1. alpha-SnO (P4/nmm): r2SCAN, averaged at 300 K ⟨m$_{h}$*⟩ 1.40 m₀
2. Zr$_{2}$InC MAX phase (P6$_{3}$/mmc), wavelength: 500, thickness: 10: PBE, from the optical spectrum conduction-electron plasma energy 3.66 eV
3. KNO$_{2}$ (Cm): DFT-r2SCAN computed band gap 2.99 eV
4. LiSrHg2 (Fm-3m): DFT-r2SCAN solar absorptivity of a planar surface 22 %, negative of the ratio of the real to the imaginary part of the permittivity at 800 nm 4.13, optical reflectivity at a wavelength of 800 nm 90 %, visible light transmittance of a film 10 nm thick 66 %, polarization contrast in reflectance at 800 nm 0 points, ratio of the two largest principal plasma energies (smaller/larger) 1
5. SrRh2 (Fd-3m): DFT-r2SCAN ΔE$_{f}$ -0.28 eV atom⁻¹
6. Na2ZrTeO6 (P21/c): DFT-r2SCAN magnetic moment 0.00 Bohr magnetons per atom
7. CsHgSbSe$_{3}$ (Cmc2$_{1}$): r2SCAN+rVV10 ΔE$_{f}$ -0.63 eV atom⁻¹
8. K$_{2}$CuSb (Cmcm): DFT-r2SCAN computed band gap 1.33 eV
9. LiGa$_{2}$ (I4/mmm): DFT-r2SCAN computed band gap 0.00 eV
10. LaAgBi2 (P4/nmm): anisotropic Eliashberg theory in PBEsol T$_{c}$ obtained by solving the anisotropic Eliashberg equations 0.2 K
11. PaTaMo$_{2}$ (Fm$\bar{3}$m): DFT-PBEsol average volume per atom 17.8 A^3/atom
12. CaLa$_{5}$In$_{2}$ (I4/mmm): DFT-PBEsol magnetic moment 0.00 Bohr magnetons per atom